Simulation summary

Formula & Symmetry & Method & G [GPa] & Young's modulus (Y) [GPa] & Lateral contraction ratio ν & Crystal density [g/cc] & Bulk modulus −V(∂P/∂V) [GPa] & Universal elastic anisotropy index \\
\hline
cesium calcium hydride Cs$_{3}$Ca$_{2}$H$_{7}$ & I4/mmm, tetragonal & r2SCAN meta-GGA & 12.8 & 31.4 & 0.23 & 3.09 & 18.9 & 0.51 \\